Calculated properties

r²SCAN gives the (210) face of cubic magnesium indium sulfide (MgInS₂) [Fd-3m] (remark: perhaps lowered by a distortion) a specific surface energy of 0.1 J/m^2.
r2SCAN+rVV10 gives a tetragonal SnHgCuAgTe₄(101) slab [I-4] a specific surface energy of 0.4 J/m^2.
r²SCAN gives a rhombohedral LuScPtB₃C₃Bi(10-17) slab [R3] a specific surface energy of 1.4 J/m^2.
r²SCAN predicts that the (211) face of cubic lanthanum indium gallium oxide (La₃In₂Ga₃O₁₂) [Ia-3d] (remark: may be polar) has a specific surface energy of 1.5 J/m^2.
r2SCAN+rVV10 gives the (011) surface of FeTeSe [Pmn21] (no spin) (remark: may be polar) a specific surface energy of 1.3 J/m^2.
r²SCAN predicts that the (112) face of orthorhombic barium nickel phosphide (BaNi₃P₇) [Imm2] (no spin) has a specific surface energy of 0.3 J/m^2.
r2SCAN+rVV10 predicts that a trigonal Pb₄AsP₃(0001) slab [P-3] has a specific surface energy of 0.2 J/m^2.
GGA-PBEsol gives the (212) surface of TiNbRu2 [P4/mmm] a specific surface energy of 2.7 J/m^2.
r2SCAN+rVV10 predicts that the (100) face of monoclinic cadmium zinc bromide (Cd₃Zn₅Br₁₆) [C2] has a specific surface energy of 0.2 J/m^2.
r2SCAN+rVV10 gives a tetragonal W₃Ta₂Ge₂Si₈(001) slab [P4/nmm] a specific surface energy of 1.7 J/m^2.
GGA-PBEsol gives a monoclinic La₂Si₂ON₄(101) slab [P2₁] a specific surface energy of 1.2 J/m^2.
r²SCAN gives a monoclinic AlMgSiP₃(100) slab [Cm] (remark: may be polar) a specific surface energy of 1.0 J/m^2.